{"formula": "cubic CuPt7", "sg": "#225", "case": "(110) surface, top layer Pt3Cu, then 4 Pt", "xc": "r²SCAN", "E_vac − EF [eV]": 5.14}
{"formula": "14H-CSi", "sg": "#156", "case": "(10-10) surface, top layer CSi (out of Si5C5), then Si3C3 (out of Si5C5) and Si4C4", "xc": "r²SCAN", "E_vac − EF [eV]": 4.83, "observed": "CSi (phase not stated): work function 3.5 eV (thermionic emission)"}